First-principles data

La2NiGa10 (I4/mmm); r2SCAN+rVV10; share of the positive part of the expansion at 300 K that modes with a negative Grüneisen parameter cancel, by r2SCAN 0.00 %